First-principles data

Within r2SCAN+rVV10, NbSe (niobium monoselenide) (Pnma) is found to have an energy of formation of -0.87 eV per atom.

AlO$_6$TaTi (P4$_2$nm) was studied in DFT-r2SCAN, where its energy of formation equals -3.24 eV per atom.

IrO$_4$Sr (P2$_1$/c) was studied in DFT-r2SCAN, where its bulk modulus equals 54 GPa.

Ga$_2$TaTe$_5$ (P2$_1$/c) was studied in r2SCAN+rVV10, where its density equals 6.43 g/cm³, its energy above competing phases equals 33 meV/atom, its cohesive energy equals 3.73 eV/atom and its states at Fermi level equals 0.04 per eV per atom.

Ag$_3$F$_8$ (P2$_1$/c) was studied in r2SCAN+rVV10, where its bulk modulus equals 37 GPa.

Within PBEsol+DMFT at 600 K with a fixed double counting, CaYCo2N2 (P-4m2) (double counting: fixed, bands: pbesol, kelvin: 600) is found to have a magnetic ions' share of the states at the poorer edge of the gap by DMFT, taken as 0 if there is no gap or a wide band sets it of 0.00 %.

Within r2SCAN+U+rVV10, Mn$_2$O$_7$W (P$\bar{1}$) is found to have a density of 6.72 g/cm³ and an energy above competing phases of 54 meV/atom.

Within DFT-r2SCAN, YCoO$_3$ (yttrium cobaltite) (Cc) (remark: the magnetic order is undecided) is found to have a largest atomic moment of 1.69 μB, a magnetisation of 0.00 T and a lead of parallel spins over the best other order of -227.8 meV per magnetic atom.